First-principles data

| Crystal | Symmetry | Case | Theory | Remark | Result |
|---|---|---|---|---|---|
| hafnium oxide (HfO2) | Pca2_1, no. 29 | Ar interstitial | r2SCAN with HSE06 band edges | the carriers may be the host's own; a lower state may be missing; the guest may have taken a host atom's site | zero-phonon transition energy for electron capture by the q = +2 defect 4.25 eV; relaxation energy for electron capture in charge state +2 3.48 eV |
| c-boron nitride | - | substitutional Mo impurity at the B site | DD-RSH-CAM | - | zero-phonon line (ZPL) for hole capture at q = 0 4.21 eV; lattice reorganization energy λ (h⁺ capture, initial q = 0) 0.48 eV; mean phonon energy ħω for hole capture at q = 0 119 meV; lower bound on the electron–phonon coupling strength (Huang–Rhys S) for hole capture at defect charge 0 4.0; crossing-point barrier for nonradiative multiphonon hole capture by the center in charge state 0 7.28 eV; Eem (radiative h⁺ capture, initial charge 0) 3.73 eV |
| alpha-silicon nitride | P31c, no. 159 | substitutional Al impurity at the Si site, on the 6c site with 4 N neighbours at a mean 1.73 Å | r2SCAN with HSE06 band edges + a polaron self-interaction correction | this method missed its lab check on levels | zero-phonon transition energy for electron capture by the q = 0 defect 5.02 eV; relaxation energy for electron capture in charge state 0 0.76 eV; average phonon energy for electron capture in charge state 0 91 meV; lower bound to the Huang-Rhys S factor for electron capture at a centre in charge state 0 8.3; classical barrier for nonradiative electron capture in the 0 charge state 6.00 eV; luminescence band width at 300 K for capture of an electron by the defect with charge 0 0.64 eV |
| monoclinic ZrO2 | P21/c | Rh on Zr's site | DD-RSH-CAM | - | zero-phonon transition energy for electron capture by the q = 0 defect 4.05 eV; relaxation energy for electron capture in charge state 0 0.87 eV; average phonon energy for electron capture in charge state 0 78 meV; lower bound to the Huang-Rhys S factor for electron capture at a centre in charge state 0 11.1; classical barrier for nonradiative electron capture in the 0 charge state 2.93 eV; luminescence peak if a centre of charge 0 captures an electron radiatively 3.19 eV |
| 3C-silicon carbide | F-43m, no. 216 | substitutional vanadium impurity at the C site | DD-RSH-CAM | this method missed its lab check on levels | zero-phonon line (ZPL) for hole capture at q = +1 1.40 eV; lattice reorganization energy λ (h⁺ capture, initial q = +1) 0.45 eV; mean phonon energy ħω for hole capture at q = +1 63 meV; lower bound on the electron–phonon coupling strength (Huang–Rhys S) for hole capture at defect charge +1 7.1; crossing-point barrier for nonradiative multiphonon hole capture by the center in charge state +1 0.50 eV; Eem (radiative h⁺ capture, initial charge +1) 0.95 eV |
| disilicon dinitride oxide (Si2ON2) | Cmc2_1, no. 36 | substitutional Pd impurity at the Si site | HSE06 | - | zero-phonon line (ZPL) for hole capture at q = -2 3.60 eV; lattice reorganization energy λ (h⁺ capture, initial q = -2) 0.80 eV; mean phonon energy ħω for hole capture at q = -2 87 meV; lower bound on the electron–phonon coupling strength (Huang–Rhys S) for hole capture at defect charge -2 9.2; crossing-point barrier for nonradiative multiphonon hole capture by the center in charge state -2 2.42 eV; Eem (radiative h⁺ capture, initial charge -2) 2.79 eV |